Simulation summary

Task: estimate the GGA-PBEsol result for MgKCsTe2 in P-4m2.
Answer: conduction-band effective mass 0.25 m_0

Q: What does GGA-PBEsol give for wolframite-type NbScO4 in P2/c ((001) biaxial strain, ε = -1%)?
A: The conduction-band effective mass is 1.70 m_0.

Q: What does GGA-PBE give for Hg2B2O5 in P-1 (fixed Cd2B2O5 cell)?
A: The conduction-band effective mass is 0.61 m_0.

Q: What does GGA-PBEsol give for ordered Si0.5Ge2.5N4 in Pm ((001) biaxial strain, ε = -1.2%)?
A: The conduction-band effective mass is 0.29 m_0.

Task: estimate the GGA-PBEsol result for SnSi6C7 in R3m ((0001) biaxial strain, ε = +2%).
Answer: conduction-band effective mass 0.39 m_0

Q: What does WC give for ScLuO3 in R3m?
A: The conduction-band effective mass is 0.90 m_0.

Task: estimate the DFT-LDA result for Zr2PbCaO6 in P4/mmm (remark: doubtful).
Answer: conduction-band effective mass 0.70 m_0

Q: What does GGA-PBEsol give for SnTiO3 in Amm2?
A: The conduction-band effective mass is 0.97 m_0.